{"compound": "Pt3B2", "space_group": "R-3c", "system": "(10-11) surface, ending in Pt over B", "method": "r2SCAN", "work function [eV]": 5.40}
{"compound": "chalcopyrite SnCdAs2", "system": "antimony substitutional on tin", "method": "HSE06", "transition level above valence band (+1/0) [eV]": 0.28, "transition level below conduction band (+1/0) [eV]": 0.00}
{"compound": "orthorhombic PtGe", "system": "(011)-oriented surface, outermost layer Ge, subsurface Pt", "method": "r2SCAN", "work function [eV]": 4.80}
{"compound": "La0.75Y0.25AgSb2", "space_group": "P4/nmm", "system": "random alloy", "method": "r2SCAN+rVV10", "volume [Å³ per atom]": 25.9}
{"compound": "Cs2HgO2", "space_group": "I4/mmm", "system": "(110) surface, ending in Cs2HgO2 over Cs2HgO2", "method": "r2SCAN+rVV10", "surface energy [J/m²]": 0.24}
{"compound": "wurtzite GaN", "space_group": "P63mc", "system": "complex of a beryllium substitutional on gallium and a phosphorus substitutional on nitrogen", "method": "HSE06", "remark": "Be_Ga–P_N(+5) can rearrange into a lower defect; Be_Ga–P_N(+5) has rearranged away from the named sites; Be_Ga–P_N(+5) may not be converged; Be_Ga–P_N can rearrange into a lower defect", "binding energy (positive if they attract) (Fermi level at the valence band's top) [eV]": 3.32}
{"compound": "L12 TaCo3", "space_group": "Pm-3m", "system": "(111) surface, ending in TaCo3 over TaCo3", "method": "r2SCAN", "outer atoms move out from slab middle (Ta) [Å]": -0.06, "outer atoms move out from slab middle (Co) [Å]": -0.03}
{"compound": "NiFeO5P", "space_group": "Pnma", "system": "(001)-oriented surface, outermost layer 2 O, subsurface Fe, from the bulk band edges", "method": "r2SCAN+U", "electron affinity [eV]": 4.50}
{"compound": "BaTeS3", "space_group": "Pnma", "system": "barium antisite on the tellurium site, defect formation energy minimized over growth conditions", "method": "r2SCAN+rVV10 with HSE06 band edges", "remark": "further charges may be stable", "formation energy with Fermi level in mid gap [eV]": 2.53}
{"compound": "In2Ba2O5", "space_group": "Pmm2", "system": "(100)-oriented surface, outermost layer In2O3, subsurface Ba2O2 and, on the other side, outermost layer Ba2O2, subsurface In2O3", "method": "r2SCAN", "mean surface energy [J/m²]": 0.81, "empty surface states below conduction bottom [eV]": 0.34, "mean tensile surface stress averaged over directions [N/m]": 1.5}
{"compound": "SrMg2Sb1.476As0.524", "space_group": "P-3m1", "system": "random alloy", "method": "r2SCAN+rVV10", "mean nearest neighbour distances (Mg–Sb) [Å]": 2.86, "mean nearest neighbour distances (Mg–As) [Å]": 2.72}
{"compound": "Ca0.631Sr0.369O", "space_group": "Fm-3m", "system": "random alloy", "method": "r2SCAN", "formation energy [eV per atom]": -3.10}
{"compound": "α-Pd3Mg", "space_group": "I4/mmm", "system": "(101)-oriented surface, outermost layer half a plane of Pd, subsurface Mg, Pd and Pd", "method": "r2SCAN", "outer atoms move out from slab middle (Pd) [Å]": -0.16}
{"compound": "Mg3TeO6", "space_group": "R-3", "system": "Mn on Mg's site", "method": "DD-RSH-CAM", "transition level above valence band (+2/+1) [eV]": 1.18, "transition level below conduction band (+2/+1) [eV]": 6.05, "transition level above valence band (+1/0) [eV]": 2.91, "transition level below conduction band (+1/0) [eV]": 4.32, "transition level above valence band (0/-2) [eV]": 6.87, "transition level below conduction band (0/-2) [eV]": 0.36}
{"compound": "K2ZnN4H8", "space_group": "P-1", "system": "(100)-oriented surface, outermost layer 3 H (out of 4 H), subsurface half a plane of N, N, H (out of 4 H) and Zn, from the bulk band edges", "method": "HSE06", "electron affinity [eV]": 1.58}
{"compound": "Bi2Ba2O5", "space_group": "P21/c", "system": "oxygen self-interstitial, defect formation energy minimized over growth conditions", "method": "r2SCAN with HSE06 band edges", "remark": "further charges may be stable", "formation energy with Fermi level at valence band top (charge 0) [eV]": 1.14, "formation energy with Fermi level at valence band top (charge -2) [eV]": 3.98}
{"compound": "PtNi2S6", "space_group": "C2/m", "system": "(20-1)-oriented surface, outermost layer 3 S, subsurface Ni2Pt", "method": "r2SCAN+rVV10", "cleavage energy [meV/Å²]": 22.4, "tensile surface stress averaged over directions [N/m]": 0.1}
{"compound": "cubic antiperovskite Ca3GeO", "space_group": "Pm-3m", "system": "Ge vacancy, in the growth that favours it most", "method": "r2SCAN with HSE06 band edges", "remark": "further charges may be stable", "formation energy with Fermi level in mid gap [eV]": 1.54}
{"compound": "AgCd2AlO4", "space_group": "I-42m", "system": "N on O's site", "method": "DD-RSH-CAM", "transition level above valence band (+1/0) [eV]": 0.23, "transition level below conduction band (+1/0) [eV]": 2.22, "transition level above valence band (0/-1) [eV]": 2.28, "transition level below conduction band (0/-1) [eV]": 0.17}
{"compound": "ZrRhNaO4", "space_group": "Imma", "system": "interstitial hydrogen", "method": "r2SCAN with HSE06 band edges", "unpaired electrons (charge +1)": 0.00, "unpaired electrons (charge 0)": 1, "unpaired electrons (charge -1)": 0.00}
{"compound": "Hf0.75Mo0.25O2", "space_group": "P21/c", "system": "random alloy", "method": "r2SCAN", "mean sizes of spin moments in atomic spheres (Mo) [μB]": 1.04}
{"compound": "GaAl2P3", "space_group": "Cc", "system": "P on Ga's site", "method": "r2SCAN with HSE06 band edges", "transition level above valence band (+2/+1) [eV]": 1.18, "transition level below conduction band (+2/+1) [eV]": 1.11, "transition level above valence band (+1/0) [eV]": 1.44, "transition level below conduction band (+1/0) [eV]": 0.85, "transition level above valence band (0/-1) [eV]": 2.22, "transition level below conduction band (0/-1) [eV]": 0.07}
{"compound": "LiBa2GaS4", "space_group": "P21/m", "system": "(10-4) surface, ending in half a plane of LiBa2GaS4 over LiBa2GaS4", "method": "r2SCAN+rVV10", "surface energy [J/m²]": 0.80}
{"compound": "Cu2InGaS4", "space_group": "I-4", "system": "Cu migration by the vacancy mechanism, charge: 1, path: the easiest", "method": "HSE06 on a learned potential's paths", "migration barrier [eV]": 1.04}